| formula | space group | lab value | theory | result |
|---|---|---|---|---|
| orthorhombic strontium bismuth vanadium oxide (Sr2BiVO6) | Cmc2_1, no. 36 | - | r²SCAN+U | electronic dielectric constant 3.64; lowest optical phonon frequency 66 cm⁻¹; maximum phonon frequency ω_max at Γ (with NAC) 874 cm⁻¹; maximum refractive index n over all polarization directions 2.01; maximum principal value of the vanadium Born effective charge tensor 3.74 e |
| triclinic KC2O2N5 | P-1, no. 2 | - | DFT-r2SCAN | electronic dielectric constant 2.68; wavenumber of the lowest optical phonon at the Γ point 45 cm⁻¹; maximum phonon frequency ω_max at Γ (with NAC) 1668 cm⁻¹; mean wavenumber of the polar vibrational modes 96 cm⁻¹ |
| tetragonal cesium telluride (Cs5Te3) | I4/m, no. 87 | - | HSEsol | electronic dielectric constant 4.16; wavenumber of the lowest optical phonon at the Γ point 28 cm⁻¹; maximum phonon frequency ω_max at Γ (with NAC) 180 cm⁻¹ |
| tetragonal silver copper tantalum sulfide (AgCu2TaS4) | P-42m, no. 111 | - | r²SCANh | electronic dielectric constant 4.95; wavenumber of the lowest optical phonon at the Γ point 55 cm⁻¹; maximum phonon frequency ω_max at Γ (with NAC) 422 cm⁻¹ |
| monoclinic SnLi2SiS4 | Cm, no. 8 | - | r²SCANh | electronic dielectric constant 5.83; wavenumber of the lowest optical phonon at the Γ point 54 cm⁻¹; maximum phonon frequency ω_max at Γ (with NAC) 572 cm⁻¹ |
| scheelite-type calcium tungstate | - | electronic permittivity = 3.75 (scheelite, along c) | r²SCANh | electronic dielectric constant 3.47; wavenumber of the lowest optical phonon at the Γ point 86 cm⁻¹; maximum phonon frequency ω_max at Γ (with NAC) 943 cm⁻¹ |
| tetragonal thallium chloride (TlCl2) | I4_1/a, no. 88 | - | HSEsol | electronic dielectric constant 3.49; wavenumber of the lowest optical phonon at the Γ point 25 cm⁻¹; maximum phonon frequency ω_max at Γ (with NAC) 306 cm⁻¹ |
| trigonal barium zincate | P3_121, no. 152 | - | DFT-r2SCAN | electronic dielectric constant 3.87; wavenumber of the lowest optical phonon at the Γ point 76 cm⁻¹; maximum phonon frequency ω_max at Γ (with NAC) 626 cm⁻¹ |
| perovskite calcium hafnate | - | - | DFT-r2SCAN | electronic dielectric constant 4.09; wavenumber of the lowest optical phonon at the Γ point 86 cm⁻¹; maximum phonon frequency ω_max at Γ (with NAC) 794 cm⁻¹ |
| rhombohedral AlCdSbTe | R3m, no. 160 | - | HSEsol | electronic dielectric constant 8.73; wavenumber of the lowest optical phonon at the Γ point 27 cm⁻¹; maximum phonon frequency ω_max at Γ (with NAC) 328 cm⁻¹ |
| orthorhombic ordered Mg0.5Zn0.5S | Pna2_1, no. 33 | - | B3LYP | electronic dielectric constant 4.33; wavenumber of the lowest optical phonon at the Γ point 79 cm⁻¹; maximum phonon frequency ω_max at Γ (with NAC) 397 cm⁻¹ |
| SrMg2Al2N4 | Cm | - | r²SCANh | electronic dielectric constant 4.61; wavenumber of the lowest optical phonon at the Γ point 112 cm⁻¹; maximum phonon frequency ω_max at Γ (with NAC) 828 cm⁻¹ |
| monoclinic iron(II) titanate | Cc, no. 9 | - | HSE06, on the structure from r²SCAN+U | electronic dielectric constant 5.56 |
| Ni2Mn3O8 | Pmn21 | - | HSE06, on the structure from r²SCAN+U | electronic dielectric constant 6.15 |
| Ca2FeO3Cl | P4/nmm | - | HSE06, on the structure from r²SCAN | electronic dielectric constant 3.91 |
| orthorhombic scandium indium sulfide (ScInS3) | Cmc2_1, no. 36 | - | DFT-HSE06 | electronic dielectric constant 5.16; wavenumber of the lowest optical phonon at the Γ point 44 cm⁻¹; maximum phonon frequency ω_max at Γ (with NAC) 407 cm⁻¹ |
| monoclinic indium tantalate | - | - | DFT-HSE06 | electronic dielectric constant 4.24; wavenumber of the lowest optical phonon at the Γ point 109 cm⁻¹; maximum phonon frequency ω_max at Γ (with NAC) 831 cm⁻¹ |